Calculations on the gas-phase reaction Al(N(CH3)2)(C2H5)2 → Al(C2H5)2 + N(CH3)2 with CCSD(T)//PBE0-D3(BJ) (remark: not checked against measurements) yield a molar reaction enthalpy at 298 K of 399.8 kJ/mol.
Calculations on the gas-phase reaction Al(EtCp)(CH3)2 → Al(CH3)3 + cyclo[C(CH2)CHCHCHCH] with RPBE//PBE0-D3(BJ) (remark: not checked against measurements) yield a molar reaction enthalpy at 298 K of 90.0 kJ/mol.
With PBE0-D3(BJ)//ωB97X-D3(BJ), we obtain for the oxidative addition RhCl(CO)2(g) + H2(g) → RhH2Cl(CO)2(g) (remark: the same calculation in ωB97M-V missed its lab check on transition metals' reaction enthalpies; a species has a lower, rearranged form) a ΔH of reaction at 298 K of -27.4 kJ/mol.
With r²SCAN-D4//PBE0-D3(BJ), we obtain for the gas-phase reaction Al(NMe2)3 + NH3 → Al(NH2)(NMe2)2 + HNMe2 (remark: not checked against measurements) an enthalpy change of the reaction at 298 K of -1.7 kJ/mol.
With CCSD(T)//PBE0-D3(BJ), we obtain for the gas-phase reaction TiCp2Cl2 + H2O → TiCpCl2(OH) + CpH (remark: not checked against measurements) an enthalpy change of the reaction at 298 K of 11.3 kJ/mol.
With ωB97M(2)//PBE0-D3(BJ), we obtain for the gas-phase reaction GeH3(nPr) → GeH4 + propene (remark: not checked against measurements) an enthalpy change of the reaction at 298 K of 101.4 kJ/mol.
Calculations on the gas-phase reaction Si(CH3)3(N(CH3)2) + SiH3NHSiH3 → Si(CH3)3(N(SiH3)2) + HN(CH3)2 (second reactant: a molecular model of an imide bridge; surface modeled: silicon nitride) with PW6B95-D3(BJ)//ωB97X-D3(BJ) (remark: not checked against measurements) yield a ΔH of reaction at 298 K of -22.0 kJ/mol.
With ωB97M(2)//PBE0-D3(BJ), we obtain for the gas-phase reaction Co(acac)(CO)2 + NH3 → Co(NH2)(CO)2 + Hacac (acac: acetylacetonato) (remark: not checked against measurements; a ground state's spin is unsure) an enthalpy change of the reaction at 298 K of 143.2 kJ/mol.
With PBE0-D3(BJ)//ωB97X-D3(BJ), we obtain for the gas-phase abstraction Ga(CH3)3 + Cl → Ga(CH2)(CH3)2 + HCl a ΔH of reaction at 298 K of -19.5 kJ/mol.
Calculations on the oxidative addition Pt(CH2CHCH2)2(g) + NH3(g) → PtH(CH2CHCH2)2(NH2)(g) with CCSD(T)//ωB97X-D3(BJ) (remark: the same calculation in ωB97M-V missed its lab check on transition metals' reaction enthalpies) yield a ΔH of reaction at 298 K of 117.1 kJ/mol.
With PBE0-D3(BJ), we obtain for the gas-phase reaction Ir(hfac)(CO)2 + NH3 → Ir(NH2)(CO)2 + Hhfac (hfac: hexafluoroacetylacetonato) (remark: not checked against measurements) an enthalpy change of the reaction at 298 K of 128.1 kJ/mol and a molar reaction entropy Δ_rS_m at 298 K and 1 bar of 50 J/(mol K).
Calculations on the gas-phase reaction BH2(NEtMe) → BH + HNEtMe with ωB97M(2)//PBE0-D3(BJ) (remark: not checked against measurements) yield an enthalpy change of the reaction at 298 K of 514.1 kJ/mol.
With ωB97M-V//ωB97X-D3(BJ), we obtain for the protonolysis channel of the gas-phase MoCl5 + (CH3)3CNH2 reaction leading to Mo((CH3)3CNH)Cl4 + HCl (remark: this method missed its lab check on transition metals' reaction enthalpies) a ΔH of reaction at 298 K of -38.7 kJ/mol, a free enthalpy of reaction Δ_rG at 100 °C and 1 bar of -25.3 kJ/mol, a free enthalpy of reaction Δ_rG at 200 °C and 1 bar of -21.3 kJ/mol, a free enthalpy of reaction Δ_rG at 300 °C and 1 bar of -17.5 kJ/mol and a free enthalpy of reaction Δ_rG at 400 °C and 1 bar of -13.7 kJ/mol.
Calculations on the gas-phase addition WO2Cl2 + BCl3 → WO(BCl2O)Cl3 with PW6B95-D3(BJ)//ωB97X-D3(BJ) (remark: not checked against measurements) yield a ΔH of reaction at 298 K of -92.0 kJ/mol.
Calculations on the gas-phase oxidative addition MoCp(CO)(NO) + HCl → MoHCpCl(CO)(NO) with PW6B95-D3(BJ)//ωB97X-D3(BJ) (ωB97X-V for some structures) (remark: the same calculation in ωB97M-V missed its lab check on transition metals' reaction enthalpies) yield a ΔH of reaction at 298 K of -157.7 kJ/mol.
Calculations on the gas-phase reaction RuO4 + Si(NH2)(OSiH3)3 → RuO3(NHSi(OSiH3)3)(OH) (second reactant: a molecular model of an amino group on oxide; surface modeled: silicon oxynitride) with r²SCAN-D4//ωB97X-D3(BJ) (remark: not checked against measurements; a species has a lower, rearranged form) yield a ΔH of reaction at 298 K of 84.3 kJ/mol.
Calculations on the oxidative addition Co(CH2CHCH2)(CO)2(g) + SiH2Cl2(g) → Co(CH2CHCH2)(SiH2Cl)Cl(CO)2(g) with ωB97M-V//ωB97X-D3(BJ) (remark: this method missed its lab check on transition metals' reaction enthalpies; a species has a lower, rearranged form) yield a ΔH of reaction at 298 K of 11.0 kJ/mol, a free enthalpy of reaction Δ_rG at 100 °C and 1 bar of 78.4 kJ/mol, a free enthalpy of reaction Δ_rG at 200 °C and 1 bar of 96.5 kJ/mol, a free enthalpy of reaction Δ_rG at 300 °C and 1 bar of 114.5 kJ/mol and a free enthalpy of reaction Δ_rG at 400 °C and 1 bar of 132.2 kJ/mol.
With r²SCAN-D4//PBE0-D3(BJ), we obtain for the gas-phase reaction Ir(thd)(C2H4)2 + NH3 → Ir(NH2)(C2H4)2 + Hthd (thd: 2,2,6,6-tetramethyl-3,5-heptanedionato) (remark: not checked against measurements) an enthalpy change of the reaction at 298 K of 163.7 kJ/mol.
With ωB97M(2)//PBE0-D3(BJ), we obtain for the gas-phase reaction V(NMe2)4 → VH(NMe2)3 + MeN=CH2 (remark: not checked against measurements) an enthalpy change of the reaction at 298 K of 196.8 kJ/mol.
With rev-vdW-DF2//PBE0-D3(BJ), we obtain for the gas-phase reaction SiI3CH3 → SiI2CH3 + I a molar reaction enthalpy at 298 K of 277.3 kJ/mol.
With CCSD(T)//PBE0-D3(BJ), we obtain for the gas-phase reaction WO2HF → WO2 + HF (remark: not checked against measurements) an enthalpy change of the reaction at 298 K of 353.0 kJ/mol.
Calculations on the gas-phase reaction Al(CH3CH(CH2)CH3)2Br → Al(CH3CH(CH2)CH3)(CH3)Br + CH3CHCH2 with CCSD(T)//PBE0-D3(BJ) (remark: not checked against measurements) yield a molar reaction enthalpy at 298 K of 78.4 kJ/mol.
With PW6B95-D3(BJ)//ωB97X-D3(BJ), we obtain for gas-phase silyl group transfer between HfCl4 and SiH4 producing Hf(SiH3)Cl3 and HCl (remark: not checked against measurements) a ΔH of reaction at 298 K of 198.3 kJ/mol.
With r²SCAN-D4//PBE0-D3(BJ), we obtain for the gas-phase reaction CH3CH(OH)CH2NCH2 → CH3CHOH + CH2NCH2 (remark: not checked against measurements) a molar reaction enthalpy at 298 K of 270.4 kJ/mol.